Calculated properties

Calculations on Ca5Au2Ga [I4/mcm] with DFT-r2SCAN yield an average QTAIM charge of Ca of 1.30 e, an average QTAIM charge of Au of -1.86 e and an average QTAIM charge of Ga of -2.75 e. With r²SCAN+rVV10, we obtain for Rb3AuSe2 [No. 167] an average QTAIM charge of Rb of 0.79 e, an average QTAIM charge of Au of -0.30 e and an average QTAIM charge of Se of -1.03 e. Calculations on Ag5Zn2Al5 [No. 12] with DFT-r2SCAN yield an average QTAIM charge of Ag of -0.57 e, an average QTAIM charge of Zn of -0.02 e and an average QTAIM charge of Al of 0.58 e. Calculations on La2PdAgZn4 [Amm2] with DFT-r2SCAN yield an average QTAIM charge of La of 1.40 e, an average QTAIM charge of Pd of -1.03 e, an average QTAIM charge of Ag of -0.79 e and an average QTAIM charge of Zn of -0.25 e.